Calculated properties

- LuCuAsI [P3m1]: PET-OMat-S+D3(BJ) (machine-learned potential) lowest Γ-point phonon frequency excluding acoustic modes (imaginary reported as negative) 23.83 1/cm
- Si4C3Ge [No. 8], uniaxial strain ε = +2% along [001]: DFT-PBEsol near-Fermi-level density of states (DOS, window half-width ≈ 0.2 eV) 0.119 states/eV per atom, elastic strain energy 3.721 meV/atom, uniaxial tensile stress (negative in compression) 4.607 GPa
- NaLaHf2O6 [No. 225]: DFT (r2SCAN) (remark: doubtful) hole eff. mass (directional harmonic avg.) 1.510 m₀
- Sc2InBN4 [No. 166]: PET-OMAD-S (machine-learned potential) E_f -0.58 eV atom⁻¹
- CuAu-type NaBi: DFT-PBE near-Fermi-level density of states (DOS, window half-width ≈ 0.2 eV) 0.401 states/eV per atom, G_Hill 15.04 GPa, modulus of elasticity (Hill average) 38.48 GPa, elastic constant C11 72.21 GPa, elastic constant C12 10.17 GPa, elastic constant C13 13.19 GPa
- K2HF [P4/mmm]: DFT-PBEsol lowest Γ-point phonon frequency excluding acoustic modes (imaginary reported as negative) 91.85 1/cm, relative permittivity ε_r (electronic contribution, averaged over directions) 2.404, zero-frequency electronic refractive index (directional average) 1.550, n_e − n_o -0.010
- Bi2Te2S [No. 166], +3.6% biaxial strain parallel to (0001), zero out-of-plane strain: PET-OMAD-S+D3(BJ) (machine-learned potential) elastic strain energy 22.68 meV/atom, ⟨σ_∥⟩ (tension positive) 3.240 GPa
- LiTaO3 [No. 167], uniaxial strain ε = -2.25% along [1-100]: DFT-PBEsol (remark: without LO-TO splitting) highest-frequency Γ mode without LO–TO splitting 909 1/cm
- BiSb3Se3Te3, atomically thin sheet: DFT (LDA) (remark: doubtful) conduction band minimum below the vacuum level 4.84 eV
- TiSiC2 [No. 156]: DFT (r2SCAN) unit cell dimension a 3.201 Å, lattice parameter c 21.12 Å, volumetric mass density 3.544 g cm⁻³, average nearest-neighbor distance 1.932 Å
- W2Mo2SSe7 [No. 6], +4.5% equibiaxial strain in (001): PET-OMat-S+D3(BJ) (machine-learned potential) mean atomic volume 20.9 Å3/atom
- ZrNb3WC5 [R3m]: PET-MAD-S 1.6 (machine-learned potential) (remark: without LO-TO splitting) highest-frequency Γ mode without LO–TO splitting 638 1/cm